First-principles data

1. NiAuSn in Pnma: r2SCAN meta-GGA DOS at the Fermi level 0.43 per eV per atom
2. Ag₂AuBi in Cmcm: r2SCAN meta-GGA optical reflectivity R at 450 nm 62 %, optical reflectivity R at 550 nm 69 %, optical reflectivity R at 633 nm 68 %, optical reflectivity R at 650 nm 68 %